Calculated properties

With rev-vdW-DF2, we obtain for an adlayer of atomic C on Rh(100) (1.16 nm² cell) a mean formation energy per adsorbate (12.0 per nm², against CH4(g) and H2(g)) of 1.29 eV.

Calculations on the band of the O-H stretch of hydrogen-bonded OH bonded to Si (one mode per cell) at the reacting site before the step Zr-O-H* + Hf(NMe2)4 → Zr-O-Hf(NMe2)3* + HNMe2 (earlier: ZrCl4 binds at O-H and loses Cl as HCl, then H2O replaces the grafted group's Cl with OH, releasing HCl (three times)) on α-cristobalite SiO2(101) with 4.9 single silanols per nm² (1.6 nm² cell) with rev-vdW-DF2 (remark: such values missed their lab check in r2SCAN+rVV10) yield a harmonic wavenumber of 3230 cm-1.

With binary-encounter-Bethe (BEB) theory on Hartree-Fock orbitals with an ωB97M-V threshold, we obtain for gaseous Mn(CF3)(CO)4 (name: tetracarbonyl(trifluoromethyl)manganese) (remark: not checked against measurements) a peak total electron-impact ionization cross section of 16.9 Å² and an electron energy at the peak of the ionization cross section of 112 eV.

With ωB97X-D3(BJ), we obtain for the gas-phase ligand exchange Ti(N(CH3)2)3Cp + AlCl3 → Ti(N(CH3)2)2CpCl + Al(N(CH3)2)Cl2 a reaction entropy at 298 K and 1 bar of 3.0 J/(mol K) and a zero-point contribution to the reaction enthalpy of 4.1 kJ/mol.

With rev-vdW-DF2, we obtain for an Al-terminated Ni2Al3(10-11) slab with adsorbed Me-amd (1.21 nm² cell, Me-amd: N,N'-dimethylacetamidinate) a work function (0.8 per nm²) of 2.98 eV, a mean Bader charge per adsorbate (0.8 per nm²) of -0.98 e, a work function (1.7 per nm²) of 2.41 eV, a mean Bader charge per adsorbate (1.7 per nm²) of -1.00 e, a work function (2.5 per nm²) of 2.07 eV and a mean Bader charge per adsorbate (2.5 per nm²) of -1.01 e.

Calculations on a pair made of P substituting for Si and Ti substituting for Si in 4H-silicon carbide (4H polytype, charge 0, spin 1/2, on the quasi-cubic site of Si and the quasi-cubic site of Si, about C1 symmetry, nucleus: Si with 4 C at 1.84 to 1.90 Å, 3.19 Å from the atom with the most spin) with HSE06 (remark: the isotropic part lacks core polarization) yield an isotropic ²⁹Si hyperfine coupling a of -32.0 MHz and an axial ²⁹Si hyperfine coupling b (A∥ = a + 2b) of -1.26 MHz.

With LC-ωPBE-D3(BJ)/SMD//B3LYP-D4, we obtain for the aqueous cleavage of the Si-B bond of SiH2(OH)-BH3⁻ (a cluster model of boron-doped silicon) by acid hydrolysis with H3O⁺ (3 further explicit waters, etchant at 1 mol/L, direct path with no adduct) (remark: this method missed its lab check; probably too high, as the hydronium must stay beside the bond) a Gibbs energy of the reactant complex relative to the separated reactants (25 °C) of 20.4 kJ/mol, a Gibbs energy of the first transition state relative to the separated reactants (H transfer, 25 °C) of 70.3 kJ/mol, a Gibbs energy of the intermediate relative to the separated reactants (with the bond whole, 25 °C) of 6.5 kJ/mol, a Gibbs energy of the second transition state relative to the separated reactants (Si-O forms and Si-B breaks, 25 °C) of 21.1 kJ/mol and a Gibbs energy of the product complex relative to the separated reactants (25 °C) of -53.0 kJ/mol.

With GGA-PBEsol, we obtain for the A-B-A-B sequence of close-packed steps on the (0001)-oriented surface of ruthenium (P63/mmc) (unreconstructed, one layer high, from the vicinal (01-14) surface with terraces 4.7 Å wide, with two sorts of step in turn, for the Ru atom with 10 neighbours within 3.15 Å) an outward displacement from the bulk site (normal to the vicinal surface) of 0.00 Å, a mean change in its bond lengths from the bulk of -0.9 % and a centre of its occupied d states (relative to the Fermi level) of -3.02 eV.

Calculations on an O atom (bonded to 4 Zn; 3.57 Å from the defect) at an O vacancy holding two H (charge 0; as two H on metals; the missing O was bonded to 3 In and 1 Zn; nearest metals Zn at 2.3 Å, In at 2.3 Å, In at 2.4 Å, In at 2.5 Å and In at 3.0 Å) in amorphous multicomponent oxide with In, Ga and Zn cations in a mole ratio of 1:3:6 with r²SCAN (remark: such values missed their lab check; a learned potential made the glass; the sign means little, as η is near 1) yield a quadrupole coupling C_Q of ¹⁷O of 2.14 MHz and a field-gradient asymmetry η of 0.96.

Calculations on the surface reaction SiH4* + Cl* ⟶ SiH3* + HCl* over Si-terminated TaSi2(10-12) with 9.2 nm⁻² of preadsorbed Cl (1.53 nm² cell) with harmonic transition-state theory on optB88-vdW//rev-vdW-DF2 (remark: the same calculation in rev-vdW-DF2 missed its lab check on clean surfaces' barriers; the surface itself rearranges; an adsorbed state may be short-lived; the layer rearranges into a higher form than its reference, and a lower one may exist; the layer has a lower arrangement that the search missed; the barrier may be too high, as the path starts above the reactants' lowest state; may include a further rebuilding of the surface; the layer is metastable; only an estimate, as no saddle converged) yield a log10 of the forward rate constant in s⁻¹ (200 °C, per site at unit coverages) of -31.4, a log10 of the forward rate constant in s⁻¹ (300 °C, per site at unit coverages) of -24.2 and a log10 of the forward rate constant in s⁻¹ (400 °C, per site at unit coverages) of -19.1.

With r2SCAN+rVV10, we obtain for the reaction HCl(g) → HCl(surface, split or whole) on initially bare diamond(100), with symmetric dimers (2×1), after adsorbing 7.9 HCl per nm² (1.01 nm² cell) (remark: this method missed its lab check on metals; r2SCAN+rVV10's magnetism here may be an artefact) a mean reaction energy (from zero up to this coverage) of -3.28 eV and a mean reaction energy (from 4.0 per nm² up to this coverage) of -3.10 eV.

With ωB97X-D3(BJ), we obtain for the saddle point for the gas-phase InCl3 + Si2Cl6 → In(SiCl3)Cl2 + SiCl4 silylation reaction (singlet path) a Si-Cl distance (forming bond) of 2.14 Å and a Si-Cl Mayer bond order (forming bond) of 0.93.

Calculations on interstitial F at the metastable form of the coincidence interface of RuAl(110) with O-terminated α-quartz SiO2(0001) (one solute atom per 1.26 nm², matched at 10:6 surface cells, rotated by 0°, SiO2 strained by 1.1% and -1%) with GGA-PBEsol (remark: the same calculation in r2SCAN missed its lab check; an idealized interface, with no sites tried inside the SiO2; the partner has distorted; the clean interface may be only metastable; the interface was relaxed in a higher electronic state; the fracture surfaces are metastable; the conductor would break within itself first; the bare oxygen-rich face may have a lower form) yield a Rice-Wang change in the work of separation per solute atom (negative if embrittling) (solute on the RuAl fracture surface) of -0.88 eV.

With r2SCAN+rVV10, we obtain for a free-standing (-201) film of 6 cation layers cut from θ (C2/m) Al2O3 (indexed on a 11.8 × 2.9 × 5.6 Å cell, 2×1 cell, with 4 H2O taken up on each face per 41 Å² cell) (remark: not checked against measurements) a surface stress along the cell's 5.81 Å edge (positive if tensile) of 0.31 N/m, a surface stress perpendicular to the cell's 5.81 Å edge (positive if tensile) of 0.44 N/m and a magnitude of the shear surface stress along the cell's 5.81 Å edge of 0.02 N/m.

Calculations on a surface Si atom (bonded to 3 Si, and to F of the adsorbate; 2.1 Å below the adsorbate-free surface's top heavy atom) beside reacted ClF3 (split into Cl (on Si), 2 × F (on Si) and Cl2FSi (with Cl2Si from the slab, with no bond to the surface)) on Si(111), with one Cl on each top Si atom (coverage 0.87 per nm²) with r2SCAN on r2SCAN+rVV10 geometries (remark: other products may be lower) yield a Bader charge of Si (ground state) of 0.90 e and a Bader charge of Si (with the core hole, counting its charge) of -0.31 e.

Calculations on the aqueous cleavage of the Sn-O bond of Sn(CH3)2(OH)-OSn(OH)2CH3 (a cluster model of a tin-oxo resist) by H3PO4 (3 further explicit waters, etchant at 1 mol/L, a path on which the metal first binds the new group) with r2SCAN-D4/SMD//B3LYP-D4 (remark: this method missed its lab check; rough, as its top isn't a saddle; the metal has fewer neighbors than in many solids, so may react far more easily than its film; the metal may hold too few waters; ωB97M-V's barriers on metals are below measured ones; forms with a further bridge, which can be much lower, were left out) yield a Gibbs energy barrier at 25 °C (largest rise from the reactants or any minimum reached first) of 27.4 kJ/mol and a log10 of the Eyring rate per bond in s⁻¹ (25 °C, 1 mol/L of etchant) of 8.0.

Calculations on Zn diffusing by the vacancy mechanism in Ti2AlC (P63/mmc) (on Al's site, paired with a vacancy of Al) with r²SCAN (remark: this method missed its lab check) yield an activation energy of diffusion at a fixed vacancy concentration of 0.81 eV.

With r2SCAN ΔSCF on r2SCAN+rVV10 geometries, we obtain for a C atom (bonded to 3 H and C; 3.1 Å above the adsorbate-free surface's top heavy atom) of intact adsorbed AlEt3 on unpassivated germanium (100) in the p(2×2) tilted-dimer structure (coverage 0.78 per nm²) (remark: not checked against measurements; at best metastable, as a reacted form is lower) a core-level C 1s binding-energy shift (relative to C bonded to 3 H and C in gaseous AlEt3) of -1.49 eV, an initial-state part of the C 1s shift (relative to C bonded to 3 H and C in gaseous AlEt3) of -0.03 eV and a final-state (screening) part of the C 1s shift (relative to C bonded to 3 H and C in gaseous AlEt3) of -1.46 eV.

Calculations on MoF5* → MoF4* + F* on Si-terminated Mo3Si(110) with 17.7 Si/nm² preadsorbed (1.35 nm² cell) with optB88-vdW//rev-vdW-DF2 (remark: this method puts whole depositions too far uphill; the surface itself rearranges; the search may have missed a lower arrangement of the layer) yield a reaction energy (each species adsorbed separately) of -0.51 eV.

With r2SCAN+rVV10, we obtain for the band of the Hf-N stretch of N bonded to two C and Hf (mixed with the rock of CH3 bonded to N; 2 modes per cell) at the reacting site after the step Hf(NMe2)4 → Hf(NMe2)3* + NMe2* on adsorbate-free Al(111) (1.1 nm² cell) (remark: not checked against measurements; the product may have lower forms) an infrared intensity (per cell, field normal to the surface) of 6.3 km/mol.

Calculations on ZrCp(NMe2)3 adsorbed on bare Ta(110) (coverage 0.81 per nm², intact) with rev-vdW-DF2 (remark: the same calculation in r2SCAN+rVV10 missed its lab check; partly dissociated, with a bond stretched by over 18%; at best metastable, as a reacted form is lower in r2SCAN+rVV10) yield an adsorption energy (negative if bound) of -3.88 eV.

With ωB97M-V/SMD//B3LYP-D4 with 12 explicit outer waters, we obtain for the aqueous equilibrium [Pd(C3H2O4)(H2O)2] ⇌ [Pd(C3H2O4)(OH)(H2O)]⁻ + H⁺ (ligand, in any protonation state: malonate) (remark: this method missed its lab check; the method's mean absolute error on like measurements is 1.6 log units) a pKa at 25 °C of 5.7 and a standard Gibbs energy of reaction at 25 °C of 32.6 kJ/mol.

Calculations on a hydroxyl's H at interstitial H (charge -1; with two electrons trapped on metals) in amorphous multicomponent oxide with In, Ga and Zn cations in a mole ratio of 4:2:3 with r²SCAN (remark: such values missed their lab check, which had only other elements; a learned potential made the glass; most sites may ionize in a larger cell; some sites include a lasting rearrangement of the glass; most sites are probably less stable than at charge +1) yield a size of the quadrupole coupling C_Q of ²H (mean over the 6 sites where its O is bonded to 2 In and 1 Zn) of 0.242 MHz.

With r2SCAN ΔSCF on r2SCAN+rVV10 geometries, we obtain for a C atom (bonded to 3 H and C; one of 3 alike) of intact adsorbed dicobalt hexacarbonyl tert-butylacetylene on HfO2(-111) (monoclinic, clean surface) (coverage 0.76 per nm²) (remark: not checked against measurements; at best metastable, as a reacted form is lower) a core-level C 1s binding-energy shift (relative to C bonded to 3 H and C in gaseous CCTBA) of -0.98 eV, an initial-state part of the C 1s shift (relative to C bonded to 3 H and C in gaseous CCTBA) of -0.27 eV and a final-state (screening) part of the C 1s shift (relative to C bonded to 3 H and C in gaseous CCTBA) of -0.71 eV.

Calculations on a Ti atom (bonded to 4 I, and to 4 Mo of the surface) of intact adsorbed TiI4 on adsorbate-free Mo(110) (coverage 0.89 per nm²) with PBEsol ΔSCF on r2SCAN+rVV10 geometries (remark: not checked against measurements; partly dissociated, with a bond stretched by over 18%; at best metastable, as a reacted form is lower; less sure for a transition metal in a compound) yield a core-level Ti 2p3/2 binding-energy shift (relative to Ti bonded to 4 I in gaseous titanium tetraiodide, after adding the adsorbate-free surface's work function) of -4.18 eV.

With r²SCAN, we obtain for an O atom (bonded to 1 In and 2 Ga; 3.35 Å from the defect) at interstitial H (charge +1; as a hydroxyl; nearest metals Ga at 2.4 Å, In at 2.8 Å, Ga at 2.8 Å, In at 3.0 Å and Ga at 3.1 Å) in amorphous In-Ga-O with In:Ga = 1:2 (remark: not checked against measurements; a learned potential made the glass; without the cell's charged background, about 0.2 eV higher per unit of positive charge; with the core hole its sign may differ) an initial-state O 1s binding-energy shift (relative to its element's mean in the defect-free film) of 0.21 eV and an initial-state O 1s binding-energy shift (relative to the same atom without the defect) of 0.02 eV.

With HSE06 on r2SCAN geometries, we obtain for an O atom (neighbours Ga at 1.85 Å (which has 4 O), Ga at 1.89 Å (4 O), Zn at 2.13 Å (2 O), Zn at 2.20 Å (5 O); 3.36 Å from the defect) at an O vacancy holding one H (charge -1; as H on metal; the missing O was bonded to 1 Ga and 3 Zn; nearest metals Zn at 1.6 Å, Zn at 2.2 Å, Zn at 2.2 Å, Ga at 2.3 Å and Zn at 3.3 Å) in amorphous Ga-Zn oxide (Ga:Zn = 1:5) (remark: such values missed their lab check; a learned potential made the glass; it may ionize in a larger cell; metals trap two of the electrons, and in HSE06 such forms are almost never as stable as charge +1; the sign means little, as η is near 1) a quadrupole coupling C_Q of ¹⁷O of 4.38 MHz and a field-gradient asymmetry η of 0.96.

Calculations on the gas-phase reaction Hf(CH3O)(MeCp)2(CH3) + Si(NH2)4 → Hf(CH3O)(MeCp)(CH3)(NH2) + Si(NH2)3(cyclo[C(CH3)CHCHCHCH]) (second reactant: a molecular model of an amino group; surface modeled: silicon nitride) with ωB97X-D3(BJ) yield a Hf-N distance (new bond in the first product) of 2.05 Å, a Hf-N Mayer bond order (new bond in the first product) of 1.11, a Hirshfeld charge on the Hf in the first product of 0.65 e, a Si-C distance (new bond in the second product) of 1.92 Å, a Si-C Mayer bond order (new bond in the second product) of 0.86 and a Hirshfeld charge on the Si in the second product of 0.45 e.

With TASK, we obtain for an In vacancy near the interface of pseudomorphic In0.5Ga0.5As on InP(001) (0.8 Å into the InP from interface 1, at a site bonded to 2 As + 2 P) (remark: one site in one model; the defect moves or rebonds away from this site; not converged with the cell's size; the same calculation in HSE06 missed its lab check) an effective correlation energy U (charge +2) of -0.42 eV and an effective correlation energy U (charge +1) of 1.04 eV.

With HSE06, we obtain for a pair made of Ti substituting for Zr and a missing O atom in monoclinic zirconia (P21/c) (in its lowest form at each charge) (remark: the supercell may bias an open shell's anisotropy; not checked against measurements) a lowest principal value of the elastic dipole (positive if it expands the crystal) (charge +1, Fermi level at the valence band top) of -9.7 eV, a middle principal value of the elastic dipole (positive if it expands the crystal) (charge +1, Fermi level at the valence band top) of -3.0 eV and a highest principal value of the elastic dipole (positive if it expands the crystal) (charge +1, Fermi level at the valence band top) of -1.6 eV.

Calculations on a Ga atom (bonded to 4 O; 3.55 Å from the defect) at an O vacancy (charge +2; the missing O was bonded to 3 Ga; nearest metals Ga at 2.1 Å, Ga at 2.4 Å, Ga at 3.0 Å, Ga at 3.1 Å and Ga at 3.6 Å) in amorphous In-Ga-O with In:Ga = 1:5 with r²SCAN (remark: such values missed their lab check; a learned potential made the glass; includes a lasting rearrangement of the glass) yield a quadrupole coupling C_Q of ⁷¹Ga of 28.5 MHz and a field-gradient asymmetry η of 0.59.

Calculations on the reaction Ti(N(CH3)2)2Cl2* + H* → Ti(N(CH3)2)2Cl* + HCl* on Si/Ti-terminated C54-TiSi2(131) (axes a < b < c) with rev-vdW-DF2 (remark: this method missed its lab check; a reactant or product has no intact minimum) yield an activation barrier from the separately adsorbed reactants of 1.57 eV.